Formula & Space group & Theory & Absolute CBM offset between spin channels [eV] & Interband spacing to the next-higher band at the electron band edge [eV] & Closest approach in energy of the top valence band to the next lower band around the VBM [eV] & Hole effective mass in the lightest direction [m_e] & Largest principal effective mass of holes [m_e] & Depth of the highest opposite-spin valence state below the valence band maximum [eV] \\
\hline
Li2GaBS4 & I-4 & a calculation of effective masses (r2SCAN on HSE06's structure, without spin-orbit coupling) & 0.00 & 0.83 & 0.25 & 0.60 & 0.97 & 0.00 \\